Formula & Space group & Theory & Result \\
\hline
La4CoAg & No. 15 & r²SCAN & mean Bader charge on lanthanum atoms 0.74 e; mean Bader charge on cobalt atoms -1.43 e; mean Bader charge on silver atoms -1.54 e \\
Ta3Pt4 & I4/mmm & r²SCAN & mean Bader charge on tantalum atoms 1.36 e; mean Bader charge on platinum atoms -1.02 e \\
Cd3In & No. 221 & r²SCAN & mean Bader charge on cadmium atoms 0.00 e; mean Bader charge on indium atoms 0.00 e \\
CaLaPtGe2 & No. 12 & r²SCAN & mean Bader charge on calcium atoms 1.38 e; mean Bader charge on lanthanum atoms 1.61 e; mean Bader charge on platinum atoms -1.37 e; mean Bader charge on germanium atoms -0.81 e \\
EuSiTeO6 & No. 149 & r²SCAN & mean Bader charge on europium atoms 1.82 e; mean Bader charge on silicon atoms 3.31 e; mean Bader charge on tellurium atoms 3.30 e; mean Bader charge on oxygen atoms -1.40 e \\
Zr8Ag & No. 139 & r²SCAN & mean Bader charge on zirconium atoms 0.16 e; mean Bader charge on silver atoms -1.31 e \\
YFe4Sb2 & No. 136 & r²SCAN & mean Bader charge on yttrium atoms 1.63 e; mean Bader charge on iron atoms 0.12 e; mean Bader charge on antimony atoms -1.06 e \\
Na2AgOsCl8 & No. 10 & r2SCAN+rVV10 & mean Bader charge on sodium atoms 0.88 e; mean Bader charge on silver atoms 0.72 e; mean Bader charge on osmium atoms 1.65 e; mean Bader charge on chlorine atoms -0.52 e \\
Ca2VWO6 & I4/m & r2SCAN+U & mean Bader charge on calcium atoms 1.62 e; mean Bader charge on vanadium atoms 1.98 e; mean Bader charge on tungsten atoms 2.83 e; mean Bader charge on oxygen atoms -1.34 e \\
hexagonal ZrO & P-62m & r²SCAN & mean Bader charge on zirconium atoms 1.43 e; mean Bader charge on oxygen atoms -1.43 e \\
Nb9Ni4Ge & No. 140 & r²SCAN & mean Bader charge on niobium atoms 0.54 e; mean Bader charge on nickel atoms -0.94 e; mean Bader charge on germanium atoms -1.08 e \\
Co4Ga & No. 87 & r²SCAN & mean Bader charge on cobalt atoms -0.05 e; mean Bader charge on gallium atoms 0.19 e \\
Ca5Pd4 & No. 62 & r²SCAN & mean Bader charge on calcium atoms 1.32 e; mean Bader charge on palladium atoms -1.65 e \\
Cu2InSi & P21/m & r²SCAN & mean Bader charge on copper atoms -0.27 e; mean Bader charge on indium atoms 0.44 e; mean Bader charge on silicon atoms 0.09 e \\
Zr9Mo4Co & P63/mmc & r²SCAN & mean Bader charge on zirconium atoms 0.82 e; mean Bader charge on molybdenum atoms -1.28 e; mean Bader charge on cobalt atoms -2.26 e \\
Sr2CaPd4Bi3 & No. 115 & r2SCAN+rVV10 & mean Bader charge on strontium atoms 1.41 e; mean Bader charge on calcium atoms 1.32 e; mean Bader charge on palladium atoms -0.81 e; mean Bader charge on bismuth atoms -0.29 e \\